DFT results

HSE06-D3(BJ)//r2SCAN+rVV10 gives the reaction Mo(CO)5* + H2 → Mo(CO)5(H2) (which leaves the surface) on amorphous Si3N4 with 4.3 NH2 and 4.3 NH per nm², carrying the product of Mo(CO)6 → Mo(CO)5* + CO (1.16 nm² cell) (remark: not checked against measurements; its edge-sharing tetrahedra may be unusually reactive; one patch of a glass that a learned potential made; the slab has a lower form) an Ea from the adsorbed state of 1.02 eV, an energy of the transition state with respect to the separated reactants of 0.90 eV, an energy change of reaction from isolated reactants to adsorbed products of 0.50 eV, an overall energy change of reaction from isolated reactants to isolated products of 1.27 eV and a desorption energy E_des of the gas-phase product of 0.78 eV.